* unpassivated clean InAs(110) surface, reaction N (adatom) + As (top layer) → N (top layer) + As (adatom) (an adatom's exchange into the top layer), lateral cell area of 1.57 nm²: rev-vdW-DF2//r²SCAN+rVV10 (remark: not checked against measurements) reaction barrier starting from an intermediate, E_act 0.84 eV, E_b,rev from an intermediate state 0.99 eV